Simulation summary

When C11b MoSi2 with Al substituted on Mo sites at the (112)[1-10] symmetric tilt grain boundary (one segregated atom for every 0.82 nm² of boundary) is calculated with PBEsol (remark: not checked against measurements), the minimum segregation energy over all sites, relative to a substitutional site in bulk MoSi2 (negative if bound) is -1.45 eV.